r2SCAN+D3(BJ) gives WMo3S2Te6 [No. 6] an electronic density of states near the Fermi level (within about 0.4 eV) of 0.302 states/eV per atom.
HSE06 predicts that a Co-for-Ge substitution in TaGe2 (tantalum digermanide) [No. 153] (on 1 of 18 sublattice sites) has an electronic density of states near the Fermi level (within about 0.4 eV) of 0.236 states/eV per atom, a near-EF spin polarization of -1.66 %, a net magnetic moment of the simulation cell (spin only) of 1.891 μB and a max. atomic spin moment ms of 1.932 μB.
PET-MAD-S 1.6 (machine-learned potential) predicts that the Sr-La-Ag-Zn compound SrLa3Ag2Zn2 [No. 8] has a compression modulus of 38 GPa.
HSE06 predicts that SrRhAs (strontium rhodium arsenide) [No. 194] has an electronic density of states near the Fermi level (within about 0.2 eV) of 0.802 states/eV per atom.